Computed values

According to HSE06, monoclinic K3Fr2Cl5 in #12 has a d_avg (K site to first-shell neighbours) of 3.139 angstrom.
According to PBEsol, monoclinic Pt2K4S2TeSe in #8 has a d_avg (K site to first-shell neighbours) of 3.471 angstrom.